First-principles data

tetragonal In1 La2 Te1 in P4/mmm, No. 123 by r²SCAN (remark: the magnetic order is undecided) => magnetic moment 0.00 μB per atom
hexagonal Al3 C8 Ta12 in P63/mcm, No. 193 by r²SCAN => magnetic moment 0.00 μB per atom
tetragonal Fe1 Zr2 in I4/mcm, No. 140 by GGA-PBEsol => magnetic moment 0.00 μB per atom
cubic ordered Cd0.25Zn0.75Te in P-43m, No. 215 by r2SCAN+rVV10 => magnetic moment 0.00 μB per atom
NdPtSi in I41md by r²SCAN (remark: 4f moments left out) => magnetic moment 0.00 μB per atom
triclinic B16 Lu1 O48 Sr7 Zr8 in P1, No. 1 by r2SCAN0 (remark: the magnetic order is undecided) => magnetic moment 0.01 μB per atom
monoclinic Fe1 O48 P16 Sn4 Zn3 in P2, No. 3 by r²SCAN (remark: the magnetic order is undecided) => magnetic moment 0.06 μB per atom
HoTiO3Cl in C2/m by r²SCAN (remark: 4f moments left out) => magnetic moment 0.00 μB per atom
tetragonal Ni6 S2 Si1 in I4mm, No. 107 by r²SCAN => magnetic moment 0.00 μB per atom
CdZnSe2 in P-4m2 by HSEsol => magnetic moment 0.00 μB per atom
CaNbO4 in P-1 by HSE06 => magnetic moment 0.00 μB per atom
monoclinic sodium iron double tungstate (NaFeW2O8) in P2/c, No. 13 by r2SCAN+U => magnetic moment 0.00 μB per atom
NaRhBi in P4/nmm by r²SCAN => magnetic moment 0.00 μB per atom
monoclinic In2 Sb4 Sn1 Zn1 in Pc, No. 7 by r2SCAN+rVV10 => magnetic moment 0.00 μB per atom
cubic Cd24 Hg7 In1 Se32 in P-43m, No. 215 by r2SCAN+rVV10 => magnetic moment 0.00 μB per atom
cubic In16 Mn1 O32 Zn7 in P-43m, No. 215 by r2SCANh (remark: the magnetic order is undecided) => magnetic moment 0.09 μB per atom
orthorhombic Cu1 Ir1 Sc1 in Imma, No. 74 by r²SCAN => magnetic moment 0.00 μB per atom
triclinic Al1 Ga14 O24 V1 in P1, No. 1 by r²SCAN (remark: the magnetic order is undecided) => magnetic moment 0.05 μB per atom
tetragonal Pt2 Sr1 Zn9 in I41/amd, No. 141 by r²SCAN => magnetic moment 0.00 μB per atom
triclinic Fe15 P64 W1 in P1, No. 1 by r²SCAN => magnetic moment 0.00 μB per atom
ErAgSe2 in P212121 by r²SCAN (remark: 4f moments left out) => magnetic moment 0.00 μB per atom
monoclinic Co1 Na1 O6 Sm1 W1 in P21, No. 4 by r2SCAN+rVV10 (remark: 4f moments left out) => magnetic moment 0.00 μB per atom
tetragonal Dy1 Sb1 Sc1 in P4/nmm, No. 129 by r²SCAN (remark: 4f moments left out; the magnetic order is undecided) => magnetic moment 0.11 μB per atom
Be8Sn7SiAs16 in I-4 by r2SCANh => magnetic moment 0.00 μB per atom